Calculated properties

PBEsol ΔSCF on r2SCAN+rVV10 geometries predicts that a Zn atom (in C2H5Zn; bonded to C, and to C of the surface) of the adsorbed product of the step C-H* + ZnEt2 → C-ZnEt* + C2H6 on diamond(111) with a full monolayer of H, one on each top C (1.14 nm⁻² coverage) (remark: not checked against measurements; the product may have lower forms) has a core-level Zn 2p3/2 binding-energy shift relative to Zn bonded to 2 C in gaseous ZnEt2 of -2.11 eV.
PBEsol ΔSCF on r2SCAN+rVV10 geometries predicts that a surface Zn atom (bonded to 3 O; 1.3 Å below the adsorbate-free surface's top heavy atom) beside reacted AlEt3 (split into C4H10Al (on O) and C2H5 (on Zn)) on hydroxyl-covered wurtzite-type ZnO(0001) bearing 5.6 bridge-bonded OH groups per square nanometer (0.92 nm⁻² coverage) (remark: its lab check passed, but had no case like this; the slab has an unscreened polarization field; the slab's own field lowers the top's lines by roughly 0.2 eV against the substrate's; other products may be lower) has an EB(Zn 2p3/2) − EB(substrate Zn 2p3/2) of 0.40 eV.
HSE06 ΔSCF on r2SCAN+rVV10 geometries predicts that a surface Zn atom (bonded to 4 O; 2.5 Å below the adsorbate-free surface's top heavy atom) beside the adsorbed product of the step O-AlEt2* + H2O → O-AlEt(OH)* + C2H6 (earlier: AlEt3 monomer binds at O-H and loses Et as C2H6) on amorphous InGaZnO4 with 6.9 OH per nm² (coverage 0.86 per nm²) (remark: its lab check passed, but had no case like this; one small patch, and a learned potential made the glass; the surface is metastable, as it has a lower form; the product may have lower forms) has an EB(Zn 2p3/2) − EB(substrate Zn 2p3/2) of 0.15 eV.
PBEsol ΔSCF on r2SCAN+rVV10 geometries gives a Zn atom (in a molecule with no bond to the surface; bonded to 2 C) of intact adsorbed ZnEt2 on α-cristobalite SiO2(101) with 2.4 OSiMe3 and 2.4 OH per nm² (coverage 0.61 per nm²) (remark: not checked against measurements; one of several forms of this termination) a core-level Zn 2p3/2 binding-energy shift relative to Zn bonded to 2 C in gaseous ZnEt2 of -1.69 eV.